Simulation summary

CeMoC2 [Pnma] | r²SCAN | volume 13.5 Å³ per atom